DFT results

formula  space group  method  result
Mo1 Rb2 S4  No. 62  r²SCAN+rVV10  mean phonon frequency ⟨ω⟩ for Rb atoms 70 cm^-1; mean phonon frequency ⟨ω⟩ for Mo atoms 236 cm^-1; mean phonon frequency ⟨ω⟩ for S atoms 217 cm^-1
Bi1 I3  No. 162  r²SCAN+rVV10  mean phonon frequency ⟨ω⟩ for Bi atoms 74 cm^-1; mean phonon frequency ⟨ω⟩ for I atoms 72 cm^-1